F-covered Si(111) with one adatom bound to each topmost Si, etch step (*Si)SiF3 + Cl2(g) → *SiCl + SiClF3(g) (Cl2 breaking the last Si-Si back bond; once the site has reacted with 2 F2), periodic slab with a lateral area of 1.15 nm² by r2SCAN+rVV10 (remark: an adsorbed atom starts beneath the surface; may include the relief of strain in an etched pit) -> length of the newly formed Si–Cl bond in the product 2.11 Å